Computed values

According to r2SCAN+rVV10, orthorhombic Cr<sub>2</sub>RuSb<sub>6</sub> in Pnnm, No. 58 has a largest atomic moment of 2.97 μB, a magnetisation of 0.00 T, a size of the spin polarisation at Fermi level of 0.00 % and a lead of parallel spins over the best other order of -76 meV per magnetic atom. At the HSE06 level, rhombohedral Na<sub>8</sub>MgIn<sub>6</sub>TiS<sub>16</sub> in R-3m, No. 166 shows a volume of 20.7 Å³ per atom. According to r2SCAN+U, rhombohedral NaAlV<sub>3</sub>O<sub>8</sub> in R-3m, No. 166 has a volume of 10.9 Å³ per atom. At the r2SCAN+rVV10 level, trigonal Ge<sub>5</sub>OSe<sub>4</sub> in P-3, No. 147 shows a volume of 22.3 Å³ per atom. At the r2SCAN level, FeS in P2/c shows a shear modulus of 9 GPa and a Young's modulus of 25 GPa. According to r2SCAN+rVV10, monoclinic BiAuHfTe<sub>4</sub> in C2/m, No. 12 has a density of 7.93 g/cm³, an energy above competing phases of 84 meV/atom and a cohesive energy of 3.74 eV/atom. According to r2SCAN, MgHf2Ta2C2 in P63/mmc has an energy of formation of -0.58 eV per atom. According to r2SCAN+DMFT at 600 K with a fixed double counting, B2 CoGa (double counting: fixed, kelvin: 600) has a magnetic ions' share of the states at the poorer edge of the gap by DMFT, taken as 0 if there is no gap or a wide band sets it of 0.00 %. According to r2SCAN+U, orthorhombic CaBiFeO<sub>4</sub> in Pmc2<sub>1</sub>, No. 26 has an energy of formation of -2.00 eV per atom. At the r2SCAN+U+rVV10 level, monoclinic K<sub>2</sub>VO(SeO<sub>4</sub>)<sub>2</sub> in Cc, No. 9 shows a shear modulus of 31 GPa and a Young's modulus of 78 GPa. According to diffusion Monte Carlo on cohesion (with LDA's fixed nodes, against r2SCAN), trigonal MgB<sub>3</sub>N<sub>3</sub>Se in P-3, No. 147 has a correction by diffusion Monte Carlo to the cohesive energy of -0.04 eV per atom. At the r2SCAN level, trigonal Ba<sub>5</sub>Zr<sub>2</sub>P<sub>3</sub> in P3m1, No. 156 shows a volume of 41.1 Å³ per atom. At the HSE06 level, rhombohedral BeGaAsTe in R3m, No. 160 shows a volume of 22.7 Å³ per atom. According to r2SCAN+U, NiIn3O6 in P-1 has an energy of formation of -1.66 eV per atom. At the r2SCAN level, beta-NaBH<sub>4</sub> in P4<sub>2</sub>/nmc, No. 137 shows a density of 1.17 g/cm³, an energy above competing phases of -84 meV/atom and a cohesive energy of 3.15 eV/atom. In the lab, NaBH4 (Fm-3m) shows a density of 1.07 g/cm³. At the r2SCAN+U+rVV10 level, monoclinic BiNi<sub>2</sub>TiO<sub>6</sub> in P2<sub>1</sub>, No. 4 shows an energy of formation of -1.76 eV per atom.